GW (G0W0@r2SCAN) predicts that Cd2Cs2SSe2 (C2/m) (-2% (100) biaxial strain) has a theoretical minimum direct energy gap of 2.688 eV.